Mn3AlC in Pm-3m (-2.4% uniaxial strain along [110], other dimensions held) was studied in PBEsol, where its magnetic moment per atom equals 0.77 μB per atom. In the lab, unstrained Mn3AlC (cubic perovskite, Pm-3m) shows a saturation moment per atom of 0.75 μB.

IrPt2NiSi4 in Pm, No. 6 ((001) plane strained biaxially by -4.5%) was studied in PBE, where its density of electronic states g(E) within roughly 0.2 eV on either side of the Fermi level equals 0.273 states/eV per atom.

4H-SiC was studied in SevenNet-0 (machine-learned potential), where its formation energy from the elements equals -0.28 eV/atom. Experiment gives SiC (P63mc) a formation enthalpy of -66.6 kJ/mol, or -0.345 eV/atom (4H).

Within LDA, nitratine (NaNO3) in R-3c, No. 167 ((11-20) plane strained biaxially by +1.5%) (remark: doubtful) is found to have a hole effective mass (harmonic mean over directions) of 6.650 mₑ.